When a freestanding sheet of ordered HfTe1.75Se0.25 is calculated with LDA (remark: doubtful: it includes the strain energy of another functional's geometry), the ΔE_mix vs. isostructural 2D HfSe2 and 2D HfTe2 is 0.390 meV/atom.